{"compound": "OH-terminated amorphous Al2O3 (7.2 OH nm⁻²)", "system": "reaction O-H* + WOCl4 → O-WOCl3* + HCl at a full inhibitor layer of (dimethylamino)trimethylsilane (bound by SiMe3(NMe2) + H* → SiC3H9* + C2H7N; 2.7 per nm²), less one molecule per cell,, 1.11 nm² cell, gas at 10 Pa", "method": "transition-state theory on rev-vdW-DF2//r²SCAN+rVV10", "remark": "not checked against measurements; one patch of a glass that a learned potential made; the slab has a lower form; with estimated vibrations", "Arrhenius activation energy at 400 °C, relative to the adsorbed state [eV]": 0.52, "lg(k/s⁻¹) for the reaction starting from the adsorbed state, 400 °C": 9.3, "log10 of the backward rate constant (s⁻¹) at 400 °C": 6.9, "log10 of the reaction probability at 400 °C": -0.4}
{"compound": "clean Cu(111)", "system": "reaction [C6H6N]* + Ru(acac)2(CO)2 → acac* + [C6H6N]Ru(acac)(CO)2 (Ru(acac)2(CO)2 = bis(acetylacetonato)dicarbonylruthenium) at a full inhibitor layer of aniline (bound by aniline → C6H6N* + ½ H2; 5.4 per nm²), 1.48 nm² cell, gas at 10 Pa", "method": "transition-state theory on optB88-vdW//r²SCAN+rVV10", "remark": "not checked against measurements; a surface atom is drawn up, over an unknown barrier; from a constrained structure, not a true saddle; with estimated vibrations", "Arrhenius activation energy at 250 °C, relative to the adsorbed state [eV]": 2.67, "lg(k/s⁻¹) for the reaction starting from the adsorbed state, 250 °C": -12.9, "log10 of the reaction probability at 250 °C": -25.9}
{"compound": "O-Mo(PhEt)(PhEt·H)*-modified a-SiO2 (4.1 OH per square nanometre), the chemisorbed product of O-H* + Mo(PhEt)2 → O-Mo(PhEt)(PhEt·H)*", "system": "reaction Mo(PhEt)(PhEt·H)* + H2 → MoH(PhEt)(PhEt·H)* + H* (with that H on an atom that held the fragment, and then MoC16H22 leaves to the gas), 1.45 nm² cell, gas at 10 Pa", "method": "transition-state theory on optB88-vdW//r²SCAN+rVV10", "remark": "not checked against measurements; a lower path may exist; an approximate top, which may be no true saddle; one patch of a glass that a learned potential made; the precursor's own reaction is doubtful; the saddle covers only part of the step; the slab has a lower form", "Arrhenius activation energy at 250 °C, relative to the adsorbed state [eV]": 0.96, "lg(k/s⁻¹) for the reaction starting from the adsorbed state, 250 °C": 1.9, "log10 of the backward rate constant (s⁻¹) at 250 °C": 6.2, "log10 of the reaction probability at 250 °C": -12.1}
{"compound": "bare W(110)", "system": "reaction [C3H2N2]H* + MoCl5 → [C3H2N2]MoCl4* + HCl at a full inhibitor layer of imidazole (bound by imidazole → C3H3N2* + ½ H2; 6.1 per nm²), 1.48 nm² cell, gas at 10 Pa", "method": "transition-state theory on rev-vdW-DF2//r²SCAN+rVV10", "remark": "not checked against measurements; each molecule is taken to wait as the bound ion; from a constrained structure, not a true saddle; the adsorbed precursor is ionized, so this holds only at about one per cell; with estimated vibrations", "Arrhenius activation energy at 400 °C, relative to the adsorbed state [eV]": 2.30, "lg(k/s⁻¹) for the reaction starting from the adsorbed state, 400 °C": -5.8}